Within r2SCAN+rVV10, Fr2LiGdBr6 (Fm-3m) is found to have an average QTAIM charge of Fr of 0.86 e, an average QTAIM charge of Li of 0.92 e, an average QTAIM charge of Gd of 1.99 e and an average QTAIM charge of Br of -0.77 e.